DFT results

Ti3InN (Cmmm), substitutional B on the N site (B_{N}), 1/6 substitution by r2SCAN meta-GGA => electronic density of states near the Fermi level (within about 0.4 eV) 0.637 states/eV per atom
Al2TeSe4 (I4/m), neutral Se antisite on the Te site (Se_{Te}), 28-atom cell, chemical potentials of the pure elements by HSE06 hybrid DFT => E_form 0.5 eV